First-principles data

monoclinic ordered Zr0.6Ti0.4O (C2/m); DFT (r2SCAN); energy of mixing from TiO and ZrO in the C2/m structure: 22.27 meV/atom